DFT results

[LDA] cubic cesium lead trifluoride, +0.75% equibiaxial strain in (001): E_strained − E_unstrained = 1.025 meV atom⁻¹, mean in-plane normal stress in the tension-positive convention = 0.987 GPa
[PET-OMAD-S+D3(BJ) (machine-learned potential)] Mo2SSe3, sheet, +0.75% biaxial strain in its plane: E_strained − E_unstrained = 1.568 meV atom⁻¹, average in-plane stress σ_2D (+ tensile, − compressive) = 1.125 N/m
[GFN1-xTB (tight binding)] ordered InP₀.₅As₀.₅ in R3m, (0001) biaxial strain, ε_∥ = +3%, ε_⊥ = 0: E_strained − E_unstrained = 19.45 meV atom⁻¹, mean in-plane normal stress in the tension-positive convention = 3.560 GPa
[r2SCAN] Mg₂TiSiO₆ in R3, +1% strain applied along the [0001] axis (remark: doubtful: it includes the strain energy of another functional's geometry): E_strained − E_unstrained = 2.833 meV atom⁻¹
[MACE-MPA-0+D3(BJ) (machine-learned potential)] ordered Sb₂S₁.₅Te₁.₅ in C2/m, -0.75% equibiaxial strain in (100): E_strained − E_unstrained = 0.576 meV atom⁻¹, mean in-plane normal stress in the tension-positive convention = -0.436 GPa
[PET-MAD-S 1.6+D3(BJ) (machine-learned potential)] ordered Hf₀.₅Ti₀.₅AsBr, ultrathin sheet, in-plane ε_xx = ε_yy = +2%: E_strained − E_unstrained = 7.101 meV atom⁻¹, average in-plane stress σ_2D (+ tensile, − compressive) = 1.365 N/m
[PBEsol+D3(BJ)] LuGaO3 in P63/mmc, -0.5% biaxial strain in the (0001) plane: E_strained − E_unstrained = 0.445 meV atom⁻¹, mean in-plane normal stress in the tension-positive convention = -1.230 GPa
[GFN1-xTB (tight binding)] Si₃Ge₂C₃ in Cmm2, +0.75% equibiaxial strain in (001): E_strained − E_unstrained = 1.082 meV atom⁻¹, mean in-plane normal stress in the tension-positive convention = 1.623 GPa
[SevenNet-0 (machine-learned potential)] MnSiO4 in Cmmm, +0.5% biaxial strain in the (001) plane: E_strained − E_unstrained = 0.542 meV atom⁻¹, mean in-plane normal stress in the tension-positive convention = 1.937 GPa
[SevenNet-l3i5 (machine-learned potential)] CoNiO₂ in P2/m, -1.2% equibiaxial strain in (001) (remark: doubtful: it relaxed to a cell whose proportions differ from the given one's by over 8%): E_strained − E_unstrained = 2.437 meV atom⁻¹, mean in-plane normal stress in the tension-positive convention = -3.512 GPa
[PET-OMat-S (machine-learned potential)] ordered TiPtGe₀.₅Si₀.₅ in P-4m2, -0.75% equibiaxial strain in (001): E_strained − E_unstrained = 1.172 meV atom⁻¹, mean in-plane normal stress in the tension-positive convention = -1.432 GPa
[PET-MAD-S 1.6 (machine-learned potential)] cubic perovskite CsHgF₃, (001) biaxial strain, ε_∥ = +2%, ε_⊥ = 0: E_strained − E_unstrained = 5.915 meV atom⁻¹, mean in-plane normal stress in the tension-positive convention = 2.319 GPa